DFT results

With r²SCAN+SOC, we obtain for orthorhombic ScLiCs₂As₂ in Ibam, No. 72 a SOC-induced valence-band spin splitting of 0.00 meV, a spin-splitting parameter α of the valence band of 0.00 eV Å, a conduction-band spin splitting of 0.00 meV and a conduction band spin splitting parameter αc of 0.00 eV Å.
Calculations on monoclinic InBeKF₄ in P2₁/m, No. 11 with r²SCAN+SOC yield a SOC-induced valence-band spin splitting of 0.00 meV, a spin-splitting parameter α of the valence band of 0.00 eV Å, a conduction-band spin splitting of 0.00 meV and a conduction band spin splitting parameter αc of 0.00 eV Å.
With r²SCAN+SOC, we obtain for NaCuThS3 in Cmcm a SOC-induced valence-band spin splitting of 0.00 meV, a spin-splitting parameter α of the valence band of 0.00 eV Å, a conduction-band spin splitting of 0.00 meV and a conduction band spin splitting parameter αc of 0.00 eV Å.
Calculations on triclinic C₂₂H₃₀Cl₄N₈Pd in P1̄, No. 2 with r²SCAN+SOC yield a SOC-induced valence-band spin splitting of 0.00 meV, a spin-splitting parameter α of the valence band of 0.00 eV Å, a conduction-band spin splitting of 0.00 meV and a conduction band spin splitting parameter αc of 0.00 eV Å.
Calculations on monoclinic AcLa₂Tl₃Te₆ in C2/m, No. 12 with r²SCAN+SOC yield a SOC-induced valence-band spin splitting of 0.00 meV, a spin-splitting parameter α of the valence band of 0.00 eV Å, a conduction-band spin splitting of 0.00 meV and a conduction band spin splitting parameter αc of 0.00 eV Å.
Calculations on orthorhombic PtRb₂Sb₂ in Cmcm, No. 63 with r²SCAN+SOC yield a SOC-induced valence-band spin splitting of 0.00 meV, a spin-splitting parameter α of the valence band of 0.00 eV Å, a conduction-band spin splitting of 0.00 meV and a conduction band spin splitting parameter αc of 0.00 eV Å.
Calculations on orthorhombic TeF₆ (tellurium hexafluoride) in Pnma, No. 62 with r²SCAN+SOC yield a SOC-induced valence-band spin splitting of 0.00 meV, a spin-splitting parameter α of the valence band of 0.00 eV Å, a conduction-band spin splitting of 0.00 meV and a conduction band spin splitting parameter αc of 0.00 eV Å.
Calculations on monoclinic C₄H₄FN₃O in P2₁/c, No. 14 with r²SCAN+SOC yield a SOC-induced valence-band spin splitting of 0.00 meV, a spin-splitting parameter α of the valence band of 0.00 eV Å, a conduction-band spin splitting of 0.00 meV and a conduction band spin splitting parameter αc of 0.00 eV Å.